formula  system  method  remark  result
O₃(ads) → O₂(ads) + O(ads) on Rh(111) at an O precoverage of 9.9 nm⁻²  slab area 1.01 × 10⁻¹⁴ cm² per cell  harmonic transition-state theory on RPBE//rev-vdW-DF2  the layer rearranges into a higher form than its reference, and a lower one may exist; the saddle has no imaginary mode on a rigid slab; the search may have missed a lower arrangement of the layer  log10 of the reverse reaction rate per site in s⁻¹ at unit coverages and 300 °C 1.5
the reaction HCN* → CH* + N* on Si-terminated tetragonal WSi2(112) precovered with 12.1 N per nm²  1.24 nm² cell  harmonic transition-state theory on r²SCAN+rVV10//rev-vdW-DF2  the same calculation in rev-vdW-DF2 missed its lab check on clean surfaces' barriers; the surface itself rearranges; the layer rearranges into a higher form than its reference, and a lower one may exist; the layer has a lower arrangement that the search missed; the barrier may be too high, as the path starts above the reactants' lowest state; the saddle has no imaginary mode on a rigid slab; counts from the reactant's rearranged layer; the top may be too high, as its layer is in a higher form than the reactant's; may include a further rebuilding of the surface; a lower path, on which other bonds change too, may exist; the barrier may be too low, as DFT didn't follow the whole path  log10 of the reverse reaction rate per site in s⁻¹ at unit coverages and 300 °C -9.3
the reaction CH3OH* + Cl* → CH3O* + HCl* on Mo(110) precovered with 5.3 Cl per nm²  1.12 nm² cell  harmonic transition-state theory on r²SCAN+rVV10//rev-vdW-DF2  the same calculation in rev-vdW-DF2 missed its lab check on clean surfaces' barriers; an adsorbed state may be short-lived; the layer rearranges into a higher form than its reference, and a lower one may exist  log10 of the reverse reaction rate per site in s⁻¹ at unit coverages and 300 °C 11.1
Al(N(CH₃)₂)2(C5H5)_ads → Al(N(CH₃)₂)(C5H5)_ads + N(CH₃)₂_ads on the Al-terminated Ni₂Al₃ (101̄1) surface  -  harmonic transition-state theory on rev-vdW-DF2  this method missed its lab check on barriers  log10 of the reverse reaction rate per site in s⁻¹ at unit coverages and 300 °C 2.7; log10 of the reactive sticking coefficient at 300 °C 0.0
the reaction HI* → H* + I* on Si-terminated tetragonal MoSi2(112) precovered with 14.5 O per nm²  1.24 nm² cell  harmonic transition-state theory on r²SCAN+rVV10//rev-vdW-DF2  the same calculation in rev-vdW-DF2 missed its lab check on clean surfaces' barriers; the surface itself rearranges; the layer rearranges into a lower form than its reference; the layer has a lower arrangement that the search missed; may include a further rebuilding of the surface  log10 of the reverse reaction rate per site in s⁻¹ at unit coverages and 300 °C -11.4
the reaction Ir(CH2CHCH2)3* → Ir(CH2CHCH2)2(CH2CCH2)* + H* on Ir(111) precovered with 5.0 CH3C per nm²  1.61 nm² cell  harmonic transition-state theory on RPBE//rev-vdW-DF2  the barrier may be too low, as DFT didn't follow the whole path  log10 of the reverse reaction rate per site in s⁻¹ at unit coverages and 300 °C 9.9
surface reaction SiH₃CH₃* → SiH₂CH₃* + H* on nickel-terminated δ-Ni₂Si(100) (axes b < a < c) precovered with 5.7 chlorine atoms/nm²  slab area 1.05 × 10⁻¹⁴ cm² per cell  harmonic transition-state theory on rev-vdW-DF2  this method missed its lab check on clean surfaces' barriers; the layer rearranges into a higher form than its reference, and a lower one may exist; the saddle is mainly another motion than the bond's breaking  log10 of the reverse reaction rate per site in s⁻¹ at unit coverages and 300 °C 8.6